DFT results

Within DFT-PBEsol, Nb2RhIrBa2F2 (P-4m2) is found to have a formation energy from the elements of -1.09 eV/atom.
Within r2SCAN+SOC, V3HfC3Si (R3m) (remark: doubtful: it includes the strain energy of another functional's geometry) is found to have a formation energy from the elements of -0.61 eV/atom.
NbAg8 (I4/mmm) was studied in vdW-DF-cx (remark: doubtful: it includes the strain energy of another functional's geometry), where its formation energy from the elements equals 0.21 eV/atom.
Within DFT-PBEsol, Sc3CoCu2 (P4/mmm) is found to have a formation energy from the elements of -0.29 eV/atom.
SnGa4Ca5 (P4/mmm) was studied in MACE-MPA-0 (machine-learned potential), where its formation energy from the elements equals -0.49 eV/atom.
Mg4Ta2O9 (P3c1) was studied in DFT-PBEsol, where its formation energy from the elements equals -2.91 eV/atom.
Within N12, Sc2CuIn3 (P3m1) is found to have a formation energy from the elements of -0.31 eV/atom.
Au2MgSiS2Se2 (C2) was studied in PET-MAD-S 1.6 (machine-learned potential), where its formation energy from the elements equals -0.59 eV/atom.
Within PET-MAD-S 1.6 (machine-learned potential), CaRbSbBr6 (P312) is found to have a formation energy from the elements of -1.66 eV/atom.
Within OFR2, Ga5Co6Ge (Cmmm) (in the ferromagnetic phase) (remark: doubtful: it includes the strain energy of another functional's geometry) is found to have a formation energy from the elements of -0.24 eV/atom.
Ag4Cu4Rh (I4/mmm) was studied in DFT-PBEsol, where its formation energy from the elements equals 0.15 eV/atom.
Within DFT-r2SCAN, V2CdCaO7 (C2) is found to have a formation energy from the elements of -2.59 eV/atom.
Within PET-OMAD-S (machine-learned potential), LiIn2Se3I (Cm) is found to have a formation energy from the elements of -0.72 eV/atom.
Within DFT-r2SCAN, Ga4Zn5Li (R-3m) is found to have a formation energy from the elements of 0.06 eV/atom.
FeV2C2 (Cmc2_1) was studied in DFT (LDA) (remark: doubtful: it includes the strain energy of another functional's geometry), where its formation energy from the elements equals -0.31 eV/atom.
Within r2SCAN+D3(BJ), C10H12N2O8Se2 (P-1) is found to have a formation energy from the elements of -0.26 eV/atom.
Ir2USi2 (P4/nmm) was studied in PET-OMat-S (machine-learned potential) (remark: not the ground state), where its formation energy from the elements equals -0.81 eV/atom.
Ti3VC2P2 (P-6m2) (P-6m2 order with 15% unlike pairs) was studied in DFT-PBEsol, where its formation energy from the elements equals -1.04 eV/atom.
Ni2Co3Ba (P6/mmm) was studied in DFT-r2SCAN, where its formation energy from the elements equals 0.30 eV/atom.
Zn2AgNaF6 (P4/mmm) was studied in SG4 (remark: doubtful: it includes the strain energy of another functional's geometry), where its formation energy from the elements equals -1.97 eV/atom.
Within PET-OMat-S (machine-learned potential), VRbS2 (R-3m) is found to have a formation energy from the elements of -0.96 eV/atom.
Within DFT-PBEsol, IrLa2Ba (R-3m) is found to have a formation energy from the elements of -0.38 eV/atom.
Within RPA@r2SCAN, cubic perovskite lead hafnate is found to have a formation energy from the elements of -2.73 eV/atom.
CuPt2 (Fd-3m) was studied in r2SCAN+SOC, where its formation energy from the elements equals 0.22 eV/atom.
Within DFT-r2SCAN, Ga3Ba3Si2SbO14 (P321) is found to have a formation energy from the elements of -2.73 eV/atom.
HgCdMgS3 (C222_1) was studied in r2SCAN+rVV10 (remark: doubtful: it includes the strain energy of another functional's geometry), where its formation energy from the elements equals -0.90 eV/atom.
Cd4S3Se (Pc) was studied in DFT-HSE06, where its formation energy from the elements equals -0.74 eV/atom.
NiFeZr4Sb2 (Pm) was studied in MACE-MPA-0 (machine-learned potential), where its formation energy from the elements equals -0.51 eV/atom.
Within DFT (LDA), CoRu7W2 (P3m1) (remark: doubtful: it includes the strain energy of another functional's geometry) is found to have a formation energy from the elements of 0.09 eV/atom.
Co3GeSi (Cmcm) was studied in WC (remark: doubtful: it includes the strain energy of another functional's geometry), where its formation energy from the elements equals -0.22 eV/atom.
Within DFT (LDA), C7H8O2Se (P-1) (remark: doubtful: it includes the strain energy of another functional's geometry) is found to have a formation energy from the elements of -0.23 eV/atom.
Within WC, La8AsP3Sb4 (I4/mmm) (remark: doubtful: it includes the strain energy of another functional's geometry) is found to have a formation energy from the elements of -1.33 eV/atom.